Crystal; Symmetry; System; Theory; Remark; Surface energy [J/m2]
tetragonal CaCu₄Zn₂; I4/mmm; (101) face, 7.8 Å slab; DFT (PBEsol); -; 1.5
tetragonal Sc₂S; P4/nmm; (110) face, 10.2 Å slab; r2SCAN meta-GGA; -; 0.9
B19 MoRh; Pmma; (100) face, 11.0 Å slab; HSE03; doubtful: it includes the strain energy of another functional's geometry; 2.6
tetragonal Sc₃Ru₂Al; P4/mmm; (101) face, 12.3 Å slab; r²SCAN+SOC; -; 2.1